First-principles data

Within r2SCAN, interstitial Co in TiSi [Pnma] is found to have a Bader charge of Co of -1.05 e, a magnetic moment of Co of 0 μB, a relaxation volume of 13.3 Å³, a shortest Co-Ti distance of 2.24 Å and a shortest Co-Si distance of 2.30 Å.